Simulation summary

compound & space group & functional & minimum optical phonon frequency ω$_{min}$ at the Γ point (imaginary modes negative) [cm^-1] \\
\hline
monoclinic Ga$_{2}$CuSc$_{2}$ & C2/m, monoclinic & PET-OMat-S (machine-learned potential) & 82.05 \\
monoclinic NiIr$_{2}$Ge$_{4}$ & C2/m, monoclinic & MACE-MPA-0 (machine-learned potential) & 80.51 \\
rhombohedral Al$_{2}$In$_{2}$BAs$_{5}$ & R3m, rhombohedral & MACE-MPA-0 (machine-learned potential) & 33.10 \\
orthorhombic AlRuZr & Cmcm, orthorhombic & GGA-PBEsol & 140.5 \\